DFT results

With DFT-r2SCAN, we obtain for an O atom (bonded to 3 Ga; 2.57 Å from the defect) at an O vacancy holding two H (charge 0; as two H on metals; the missing O was bonded to 4 Ga; nearest metals Ga at 1.6 Å, Ga at 2.1 Å, Ga at 2.3 Å, Ga at 2.3 Å and Ga at 3.2 Å) in amorphous In-Ga oxide (In:Ga = 1:2) (remark: not checked against measurements; a learned potential made the glass; with the core hole its sign may differ) an initial-state ΔBE(O 1s) vs. the O mean in the defect-free film of 0.07 eV and a change in the atom's initial-state O 1s binding energy on introducing the defect of 0.02 eV.
With harmonic transition-state theory on r2SCAN+rVV10//rev-vdW-DF2, we obtain for the formation of cyclo[CH(SiCl2)CHCHCHCH]* and Cl* from cyclo[CH(SiCl3)CHCHCHCH]* on the Si termination of IrSi(011) (lattice constants b < a < c) (remark: the same calculation in rev-vdW-DF2 missed its lab check on barriers; the barrier may be too low, as DFT didn't follow the whole path) a log10 k_f(200 °C) in s⁻¹ of -4.5, a log10 k_f(300 °C) in s⁻¹ of -1.5, a log10 k_f(400 °C) in s⁻¹ of 0.7, a base-10 logarithm of the per-site reverse rate constant in s⁻¹ at 300 °C and unit coverages of -17.7 and a base-10 logarithm of the reactive sticking coefficient at 300 °C of -1.9.